* TiMnGe2 (Pbam): r2SCAN shortest Ge–Ge distance 2.42 angstrom, nearest-neighbour bond length d(Mn–Ge) 2.42 angstrom, nearest-neighbour bond length d(Ti–Ge) 2.64 angstrom